Computed values

PtGeTe [#61] by r2SCAN meta-GGA => 5d orbital population per Pt atom (occupied states) 8.8, Pt 5d-band center vs. VBM (occupied states) -4.00 eV, 4s orbital population per Ge atom (occupied states) 1.5, Ge 4s-band center vs. VBM (occupied states) -8.61 eV, 4p orbital population per Ge atom (occupied states) 2.6, Ge 4p-band center vs. VBM (occupied states) -3.63 eV
TlInZrBr₆ [#163] by r2SCAN+rVV10 => 4d orbital population per Zr atom (occupied states) 2.5, 4p orbital population per Br atom (occupied states) 5.3, Br 4p-band center vs. VBM (occupied states) -2.47 eV